DFT results

- an N vacancy with added H and F near the interface of Al2O3 on GaN(0001), 1.5 Å into the GaN from interface 1, the Ga face, (0001), of GaN against Al2O3: HISS (remark: one site in one model; the defect moves or rebonds away from this site; includes a wider rearrangement of the stack; not checked against measurements) binding energy of H and F relative to the free atoms (positive = bound), charge +1 in initial and final configurations 5.97 eV